{"compound": "tetragonal Nb3Mn3C", "space_group": "I4_1md", "method": "r²SCAN", "principal component of the electric field gradient at the carbon site [×10²¹ V/m²]": 0.22, "η_Q(C)": 0.31}
{"compound": "rhombohedral YBiO3", "space_group": "R3c", "method": "r²SCAN", "m_n* parallel to the (001) plane [m_e]": 0.91, "electron effective mass along c [m_e]": 0.73}
{"compound": "tetragonal Sr2MgAg4In3", "space_group": "P-4m2", "method": "r²SCAN", "resistivity–mean free path product along the worst axis [×10⁻¹⁶ Ω m²]": 27.8}
{"compound": "tetragonal HfCuSi", "space_group": "I4/mmm", "method": "r²SCAN", "N(E_F) including spin-orbit coupling [per eV per atom]": 0.28, "atomization energy per atom with SOC [eV/atom]": 5.49}
{"compound": "tetragonal CaCeO2Te", "space_group": "I4mm", "method": "r²SCAN", "n-type DOS effective mass [m_e]": 33, "effective conduction band density of states (300 K) [cm^-3]": 4.7e+21, "energy offset of the second conduction band from the first [eV]": 0.00, "hole effective mass [m_e]": 0.70, "m_h* (DOS) [m_e]": 5.7, "valence-band effective DOS at 300 K [cm^-3]": 3.4e+20}
{"compound": "orthorhombic YPu3Te4", "space_group": "Cmmm", "method": "r2SCAN+rVV10", "number of 5p electrons per tellurium atom in filled states": 4.2, "occupied Te 5p band centre relative to E_F [eV]": -4.01}
{"compound": "monoclinic Sr6Au3P", "space_group": "P2_1/c", "method": "r²SCAN", "mean atomic volume [Å³ per atom]": 35.4}
{"compound": "KS2O3", "space_group": "Cc", "method": "r²SCAN", "formation energy [eV/atom]": -1.46, "experiment": "formation enthalpy -1766 kJ/mol for K2S4O6 (monoclinic)"}
{"compound": "Eu2ZnO2BrCl", "space_group": "I4mm", "method": "r²SCAN", "hole effective mass in the ab plane [m_e]": 24}
{"compound": "Ag3Sc2SnSe6", "space_group": "C2/m", "method": "r²SCAN", "number of 4p electrons per selenium atom in filled states": 4.8, "occupied Se 4p band centre relative to E_F [eV]": -3.14}
{"compound": "rhombohedral Zr3TiAl8", "space_group": "R3m", "method": "r²SCAN", "real permittivity ε′ at 633 nm": 2.4, "imaginary part of the dielectric function at 633 nm": 27}
{"compound": "hexagonal Sc6GaSn2", "space_group": "P-62m", "method": "r²SCAN", "mean atomic volume [Å³ per atom]": 23.1}
{"compound": "Nb6RhPt5", "space_group": "Immm", "method": "r²SCAN", "avg. Bader charge (Nb) [e]": 1.11, "avg. Bader charge (Rh) [e]": -0.79, "avg. Bader charge (Pt) [e]": -1.18}
{"compound": "monoclinic IrPSe", "space_group": "P2_1/c", "method": "r²SCAN", "principal component of the electric field gradient at the phosphorus site [×10²¹ V/m²]": 10.4, "η_Q(P)": 0.03, "principal component of the electric field gradient at the selenium site [×10²¹ V/m²]": 14.8, "η_Q(Se)": 0.55}
{"compound": "rhombohedral Li2CdNiF6", "space_group": "R3", "method": "r2SCAN+U", "formation energy [eV/atom]": -2.68}
{"compound": "rhombohedral CaPb3I8", "space_group": "R-3m", "method": "r2SCAN+rVV10", "computed minimum direct band gap [eV]": 2.67, "computed energy gap including spin-orbit interaction [eV]": 1.80}
{"compound": "triclinic (NH3OH)C3H2O2N9", "space_group": "P1", "method": "r2SCAN + spin-orbit coupling", "valence-band spin splitting [meV]": 0.00, "conduction-band spin splitting [meV]": 0.00}
{"compound": "monoclinic PtAl2Br8", "space_group": "C2/m", "method": "r2SCAN+rVV10", "m_e* along b [m_e]": 2.6, "conduction-band effective mass at 8° from [101] [m_e]": 13}
{"compound": "tetragonal VZnSn4", "space_group": "P4/mcc", "method": "r²SCAN", "absolute value of eQV_zz/h at the zinc nucleus [MHz]": 1.23, "max. NQR freq. (Zn) [MHz]": 0.368, "principal component of the electric field gradient at the tin site [×10²¹ V/m²]": -17.7, "η_Q(Sn)": 0.61}
{"compound": "orthorhombic Pt2RhGe", "space_group": "Fmmm", "method": "r²SCAN", "resistivity–mean free path product along the worst axis [×10⁻¹⁶ Ω m²]": 17.9}
{"compound": "monoclinic CoP2", "space_group": "P2_1/c", "method": "r²SCAN", "elastic constant C46 [GPa]": -35.1}
{"compound": "orthorhombic Ta14NbRu", "space_group": "Cmmm", "method": "r²SCAN", "remark": "metallic, and in good metals electrons carry most of the heat", "B/G ratio": 3.17, "longitudinal wave speed c_L [km s⁻¹]": 4.30, "shear-wave speed c_s [km s⁻¹]": 2.03, "v_m [km s⁻¹]": 2.28, "Debye characteristic temperature [K]": 261, "lower limit of lattice thermal conductivity [W/m·K]": 0.68}
{"compound": "CaPd2Ga2", "space_group": "P4/nmm", "method": "r²SCAN", "Drude plasma energy ħΩ_p [eV]": 4.67, "v_F,rms [×10⁵ m/s]": 5.64, "resistivity–mean free path product (ρλ) [×10⁻¹⁶ Ω m²]": 13.8, "lowest Drude plasma frequency [eV]": 4.17, "maximum plasma frequency [eV]": 4.90, "ρλ product along the best axis [×10⁻¹⁶ Ω m²]": 11.8}
{"compound": "cubic NbCrMnAl", "space_group": "F-43m", "method": "r²SCAN", "shear modulus [GPa]": 108, "Young modulus [GPa]": 269, "Poisson coefficient": 0.24, "calculated density [g cm⁻³]": 6.77, "inverse volume compressibility [GPa]": 175, "universal anisotropic index": 0.09}